DFT results

With r2SCAN, we obtain for hexagonal Co2La3C3 [P-62m] a formation energy of -0.05 eV/atom.
With r2SCAN, we obtain for monoclinic Mg4SrO5 [P2_1/m] a formation energy of -2.87 eV/atom.
With r²SCAN+U, we obtain for Zn4Fe19O32 [Cm] a formation energy of -1.66 eV/atom.
Calculations on tetragonal Cr4B [P-4m2] with r2SCAN yield a formation energy of -0.16 eV/atom.
Calculations on monoclinic IrAu2O3 [Pm] with r2SCAN yield a formation energy of -0.44 eV/atom.
With r²SCAN+rVV10, we obtain for triclinic BiAg2GeO5 [P-1] a formation energy of -1.02 eV/atom.
With r²SCAN+rVV10, we obtain for orthorhombic Fe2Mg2Se5 [Pca2_1] a formation energy of -0.76 eV/atom.
With r²SCAN+rVV10, we obtain for orthorhombic ZrInSbO6 [Pnc2] a formation energy of -2.43 eV/atom.